MeOH adsorbed on bare TiC(100), coverage 0.82 per nm², intact by rev-vdW-DF2 => shortest bond from adsorbate O to surface Ti 2.27 angstrom
trifluoroacetylacetone (enol) adsorbed on bare C54-TiSi2(001), molecular adsorption, coverage 0.64 nm⁻² by optB88-vdW (remark: the thin slab distorts; the surface is metastable, as it has a lower form) => shortest bond from adsorbate O to surface Ti 1.90 angstrom